First-principles data

[DFT (PBEsol)] Sn2Mg6Ba in P4/mmm, No. 123, neutral missing Sn atom (v_Sn), 36-atom cell, from the pure elements: E_form = 1.5 eV
[MACE-MPA-0 (machine-learned potential)] Fe8Nb3Y in P3m1, No. 156, neutral missing Nb atom (v_Nb) (next to 12 Fe, 1 Nb and 3 Y), 36-atom cell, from the pure elements: E_form = 0.9 eV
[vdW-DF] famatinite-type In0.75Ga0.25As in I-42m, No. 121, neutral missing Ga atom (v_Ga), 32-atom cell, from the pure elements (remark: doubtful: it includes the strain energy of another functional's geometry): E_form = 2.3 eV
[r2SCAN+D3(BJ)] AgLiCl2 in I-42d, No. 122, neutral missing Cl atom (v_Cl), 32-atom cell, from the pure elements: E_form = 3.7 eV
[DFT (PBEsol)] BiY4Te3 in I4/mmm, No. 139, neutral missing Y atom (v_Y) (next to 1 Bi and 5 Te), 40-atom cell, from the pure elements: E_form = 0.7 eV
[SevenNet-l3i5+D3(BJ) (machine-learned potential)] Cs2SiH6 in P-3m1, neutral Cs interstitial, 54-atom cell, from the pure elements: E_form = 1.1 eV
[hybrid DFT (HSE06)] Hf4Zr3C7 in R-3m, neutral C vacancy (site 4 of 4), 42-atom cell, from the pure elements (remark: doubtful: it includes the strain energy of another functional's geometry): E_form = 0.8 eV
[r2SCAN+rVV10] Mn3VTe8, neutral vanadium on the Mn site in a sheet, 36-atom cell, from the pure elements (remark: doubtful: it includes the strain energy of another functional's geometry): E_form = -0.2 eV